{"compound": "gaseous RuF3", "system": "name: ruthenium trifluoride", "method": "binary-encounter-Bethe (BEB) theory on G0W0 levels//ωB97X-D3(BJ)", "remark": "not checked against measurements", "total electron-impact ionization cross section at 12 eV [Å²]": 0.0382, "total electron-impact ionization cross section at 15 eV [Å²]": 0.409, "total electron-impact ionization cross section at 20 eV [Å²]": 1.97, "total electron-impact ionization cross section at 30 eV [Å²]": 4.59, "total electron-impact ionization cross section at 50 eV [Å²]": 7.18, "total electron-impact ionization cross section at 70 eV [Å²]": 8.23}
{"compound": "gaseous NCl", "system": "name: nitrogen monochloride", "method": "binary-encounter-Bethe (BEB) theory on G0W0 levels//ωB97X-D3(BJ)", "remark": "not checked against measurements", "total electron-impact ionization cross section at 12 eV [Å²]": 0.0630, "total electron-impact ionization cross section at 15 eV [Å²]": 0.398, "total electron-impact ionization cross section at 20 eV [Å²]": 1.46, "total electron-impact ionization cross section at 30 eV [Å²]": 3.05, "total electron-impact ionization cross section at 50 eV [Å²]": 4.47, "total electron-impact ionization cross section at 70 eV [Å²]": 4.83}